Simulation summary

compound, space group, case, functional, remark, Au local moment for q = -1 (PAW sphere) [μ_B]
Al7BN8, Cm, "Au on Al's site, an ordered alloy, on the 4b site with 4 N neighbours at a mean 1.90 Å", r²SCAN, the spin is unsure, 0.26